Computed values

Within r2SCAN, Pb4HgS5 [R-3m] is found to have an E_f of -0.54 eV/atom. Within MS-B86bl, BaGeHgSr [P-43m] (remark: doubtful: it includes the strain energy of another functional's geometry) is found to have an E_f of -0.50 eV/atom. Ge3La4Se3Y2 [C2/m] was studied in vdW-DF3-opt1 (remark: doubtful: it includes the strain energy of another functional's geometry), where its E_f equals -1.46 eV/atom. Within PBEsol, ordered Zn0.6Mg0.4S0.8Se0.2 [I-4m2] is found to have an E_f of -1.00 eV/atom. ordered In0.25Ga0.75Sb0.75As0.25 [R3m] was studied in HSE06 (remark: doubtful: it includes the strain energy of another functional's geometry), where its E_f equals -0.28 eV/atom. Within LDA, PtS8Ti3 [P-3m1] (remark: doubtful: it includes the strain energy of another functional's geometry) is found to have an E_f of -1.21 eV/atom. Within r2SCAN, Ta6Al7 [R-3m] is found to have an E_f of -0.31 eV/atom. stannite CdCu2GeTe4 was studied in LDA (remark: doubtful: it includes the strain energy of another functional's geometry), where its E_f equals -0.12 eV/atom. C8H7BrS2 [P-1] was studied in r2SCAN+D3(BJ), where its E_f equals -0.03 eV/atom. Within LDA, AsBa2OPZn2 [Cm] (remark: doubtful: it includes the strain energy of another functional's geometry) is found to have an E_f of -1.29 eV/atom. F2HIn [P63/mmc] was studied in SevenNet-0 (machine-learned potential), where its E_f equals -1.62 eV/atom. NbO6Pb2Sn [P4/mmm] was studied in PBEsol, where its E_f equals -1.77 eV/atom. GaS [P63/mmc] (NiAs-type before relaxation) was studied in PET-OMat-S (machine-learned potential), where its E_f equals -0.31 eV/atom. Measurements on GaS (hexagonal, P63/mmc) find a formation enthalpy of -209.2 kJ/mol (298 K). N4Ta2TiV [P3m1] was studied in RPA@r2SCAN, where its E_f equals -1.19 eV/atom. ordered PbS0.625Se0.375 [C2/m] (C2/m ordering, 38% unlike pairs) was studied in PET-OMat-S (machine-learned potential), where its E_f equals -0.55 eV/atom. Au5In2Sb2 [P-3m1] was studied in PBEsol, where its E_f equals -0.06 eV/atom. SnSSe [Pbcm] was studied in PET-OMat-S+D3(BJ) (machine-learned potential), where its E_f equals -0.31 eV/atom. Within r2SCAN, Al3Pt2U [P6/mmm] (remark: not the ground state; doubtful) is found to have an E_f of -0.94 eV/atom. Within TM, Cd3Mg3SSe5 [Cm] (remark: doubtful: it includes the strain energy of another functional's geometry) is found to have an E_f of -0.90 eV/atom. Within TM, CrNa3O4 [I-42m] (remark: doubtful: it includes the strain energy of another functional's geometry) is found to have an E_f of -1.81 eV/atom. Within r2SCAN, Al2As3Ga3N3Sb [P31m] is found to have an E_f of -0.08 eV/atom. Mn2CrSe6 [C2/m] was studied in mBEEF (remark: doubtful: it includes the strain energy of another functional's geometry), where its E_f equals -0.52 eV/atom. HfS8SnV2 [P2/m] (FM spin arrangement) was studied in SCAN+rVV10 (remark: doubtful: it includes the strain energy of another functional's geometry), where its E_f equals -1.04 eV/atom. Within TM, ordered Cs2Mg0.5Cd0.5Sn [Cm] (remark: doubtful: it includes the strain energy of another functional's geometry) is found to have an E_f of -0.19 eV/atom.